{"compound": "anatase TiO2 co-doped with 2 In and 2 Sb on Ti sites per 8 formula units", "system": "most stable of the configurations tested, unstressed, P2221 space group, axes in the ideal anatase setting with a ≤ b", "method": "LDA", "remark": "the same calculation in PBEsol on the r2SCAN+rVV10 structure missed its lab check", "optical permittivity along a": 5.07, "optical permittivity along b": 5.07, "optical permittivity along c": 5.07}
{"compound": "rutile-structured TiO2 with 1 aluminum substituted for titanium and 1 interstitially incorporated hydrogen per 8 formula units", "system": "pseudomorphic (110) film on SnO2, lowest-energy arrangement identified, space group P1, parent rutile axes, a ≤ b", "method": "PBEsol", "remark": "the same calculation in PBEsol on the r2SCAN+rVV10 structure missed its lab check", "optical permittivity along a": 6.07, "optical permittivity along b": 5.90, "optical permittivity along c": 6.26}
{"compound": "anatase TiO2 co-doped with 1 Sc and 1 V on Ti sites per 8 formula units", "system": "space group P-42m, lowest-energy configuration sampled, fully relaxed at zero pressure, a ≤ b in the parent anatase frame", "method": "PBEsol on r2SCAN+rVV10 geometries", "remark": "this method missed its lab check", "optical permittivity along a": 6.90, "optical permittivity along b": 6.90, "optical permittivity along c": 6.43}
{"compound": "TiO2 crystallized in the anatase phase", "system": "(001) film, -3% epitaxial strain, I41/amd phase, ideal anatase axes, a ≤ b", "method": "PBEsol", "remark": "the same calculation in PBEsol on the r2SCAN+rVV10 structure missed its lab check", "optical permittivity along a": 6.75, "optical permittivity along b": 6.75, "optical permittivity along c": 6.07}
{"compound": "r-TiO2 (rutile phase)", "system": "(001) layer locked in plane to the WO2 lattice, I-4 space group, parent rutile cell with b ≥ a", "method": "PBEsol on r2SCAN+rVV10 geometries", "remark": "this method missed its lab check", "optical permittivity along a": 5.66, "optical permittivity along b": 5.66, "optical permittivity along c": 7.73}
{"compound": "perovskite SrTiO3 supercell of 4 formula units with 2 O replaced by N and another 1 O removed", "system": "most stable configuration found, fully relaxed, P1 symmetry, pseudocubic a ≤ b ≤ c", "method": "PBEsol", "remark": "the same calculation in PBEsol on the r2SCAN+rVV10 structure missed its lab check", "optical permittivity along a": 5.97, "optical permittivity along b": 6.34, "optical permittivity along c": 6.18}
{"compound": "perovskite SrTiO3", "system": "(111) film at +2% biaxial strain, space group Cc, pseudocubic axes a ≤ b ≤ c", "method": "PBEsol on r2SCAN+rVV10 geometries", "remark": "this method missed its lab check; functionals give different space groups", "optical permittivity along a": 5.88, "optical permittivity along b": 5.98, "optical permittivity along c": 6.00}
{"compound": "Ba-alloyed SrTiO3 perovskite with 4 Ba on the Sr sublattice per 8 formula units", "system": "one quasi-random cell, (001) film at +3% biaxial strain, space group Ama2, pseudocubic axes a ≤ b", "method": "PBEsol", "remark": "the same calculation in PBEsol on the r2SCAN+rVV10 structure missed its lab check; for one orientation of the dopants", "optical permittivity along a": 5.41, "optical permittivity along b": 5.41, "optical permittivity along c": 6.00}
{"compound": "rock-salt MgO with 4 Be for Mg in 16 formula units", "system": "lowest arrangement found, stress-free, space group Pmn21, pseudocubic axes a ≤ b ≤ c", "method": "PBEsol", "remark": "the same calculation in PBEsol on the r2SCAN+rVV10 structure missed its lab check", "optical permittivity along a": 3.14, "optical permittivity along b": 3.14, "optical permittivity along c": 3.14}
{"compound": "anatase-type TiO2 containing 2 oxygen vacancies and 4 Ti-site La for every 8 formula units", "system": "space group P21/c, lowest-energy configuration sampled, fully relaxed at zero pressure, a ≤ b in the parent anatase frame", "method": "LDA", "remark": "the same calculation in PBEsol on the r2SCAN+rVV10 structure missed its lab check; the anatase cell is probably only metastable; the anatase cell is partly reconstructed", "optical permittivity along a": 4.35, "optical permittivity along b": 4.18, "optical permittivity along c": 4.38}
{"compound": "r-TiO2 (rutile phase)", "system": "(101) film strained 50% of the way to the lattice of RuO2, space group P21/c, the ideal rutile cell's axes", "method": "LDA", "remark": "the same calculation in PBEsol on the r2SCAN+rVV10 structure missed its lab check", "optical permittivity along a": 7.55, "optical permittivity along b": 7.43, "optical permittivity along c": 8.83}
{"compound": "rutile cell of 12 TiO2 formula units with 1 Ti replaced with Zn and 1 O atom removed", "system": "most favorable arrangement found, cell and ions relaxed, space group Pm, axes referred to ideal rutile, a ≤ b", "method": "PBEsol", "remark": "the same calculation in PBEsol on the r2SCAN+rVV10 structure missed its lab check", "optical permittivity along a": 6.57, "optical permittivity along b": 6.57, "optical permittivity along c": 7.64}
{"compound": "Sr5Ti4O13 (Ruddlesden-Popper)", "system": "(001) film at -2% biaxial strain, space group Ccce, the ideal Ruddlesden-Popper cell's axes a ≤ b", "method": "PBEsol on r2SCAN+rVV10 geometries", "remark": "this method missed its lab check", "optical permittivity along a": 5.92, "optical permittivity along b": 5.92, "optical permittivity along c": 5.60}
{"compound": "rutile cell of 12 TiO2 formula units with 2 Ti replaced with Dy and 1 O atom removed", "system": "most stable of the configurations tested, unstressed P1 structure, axes as in ideal rutile with a ≤ b", "method": "LDA", "remark": "the same calculation in PBEsol on the r2SCAN+rVV10 structure missed its lab check; the rutile cell is partly reconstructed; the rutile cell can't hold a distortion that may lower it", "optical permittivity along a": 6.09, "optical permittivity along b": 6.06, "optical permittivity along c": 6.73}
{"compound": "perovskite CaTiO3 supercell of 8 formula units with 2 O replaced by N and another 1 O removed", "system": "most stable configuration found, fully relaxed, P1 symmetry, pseudocubic a ≤ b ≤ c", "method": "PBEsol", "remark": "the same calculation in PBEsol on the r2SCAN+rVV10 structure missed its lab check", "optical permittivity along a": 6.16, "optical permittivity along b": 6.42, "optical permittivity along c": 6.18}
{"compound": "superlattice built from repeated rutile TiO2/ZrO2 (110) bilayers", "system": "1 and 1 cation planes in turn, stress-free, space group Pc, the ideal rutile cell's axes a ≤ b", "method": "PBEsol", "remark": "the same calculation in PBEsol on the r2SCAN+rVV10 structure missed its lab check", "optical permittivity along a": 5.56, "optical permittivity along b": 5.56, "optical permittivity along c": 6.36}